Simulation summary

| crystal | functional | remark | energy barrier for migration along [001] of the pair formed by Ru on a Cu site and a Cu vacancy [eV] | energy barrier for migration along [1-20] of the pair formed by Ru on a Cu site and a Cu vacancy [eV] | migration activation energy E<sub>m</sub> of interstitial(cy) Ru parallel to [001] [eV] | migration activation energy E<sub>m</sub> of interstitial(cy) Ru parallel to [1-20] [eV] |
|---|---|---|---|---|---|---|
| ruthenium grain-boundary diffusion along the CSL Σ5 (210)[001] symmetric tilt boundary in face-centred cubic copper | PBEsol | the same calculation in r2SCAN missed its lab check | 0.68 | 0.86 | 1.24 | 1.57 |